Computed values

With HSE06 on r2SCAN geometries, we obtain for an O atom (bonded to 2 In and 1 Ga; 3.07 Å from the defect) at an O vacancy (charge +2; the missing O was bonded to 3 In and 1 Ga; nearest metals In at 2.4 Å, In at 2.6 Å, Ga at 2.7 Å, In at 3.0 Å and Zn at 3.6 Å) in low-density amorphous InGaZnO$_{4}$ (4.75 g/cm³) (remark: such values missed their lab check; a learned potential made the glass; the structure isn't a minimum in HSE06; includes a lasting rearrangement of the glass) a ¹⁷O NMR quadrupolar coupling parameter C_Q of 2.80 MHz.